Computed values

We ran the study of a defect (r2SCAN+rVV10, against HSE06's band edges) on sodium replacing cadmium in Cd2ZnTe2Se (space group Cmc2_1, orthorhombic) and found that its dopant's formation energy in mid-gap is 0.48 eV.
When Zr4SiCN4 (space group R3m, rhombohedral) is calculated with r2SCAN meta-GGA, the shear modulus is 170 GPa and the Young's modulus is 414 GPa.